First-principles data

Formula & Case & Functional & Remark & Binding energy (positive if bound) relative to interstitial H 7.3 Å into the bixbyite In2O3 (Fermi level at mid-gap of bixbyite In2O3) [eV] & Binding energy (positive if bound) relative to interstitial H 7.3 Å into the bixbyite In2O3 (Fermi level at the CBM of bixbyite In2O3) [eV] \\
\hline
N-for-O substitution with H introduced near the bixbyite In2O3(001)/amorphous Al2O3 heterointerface & 0.1 Å inside the bixbyite In2O3 layer, measured from interface 1 & r2SCAN & one site in one model; not checked against measurements & 1.26 & 1.66 \\